DFT results

[r²SCAN+rVV10] LaAuS in I41/acd, no. 142: formation energy = -1.7 eV/atom